DFT results

## Ti4AgCu (110) in P4/mmm, #123, 8.2 Å slab
DFT-PBEsol results
⟨d_NN⟩: 2.650 Å
film thickness (nucleus to nucleus): 6.030 Å
shortest interatomic distance d_min: 2.539 Å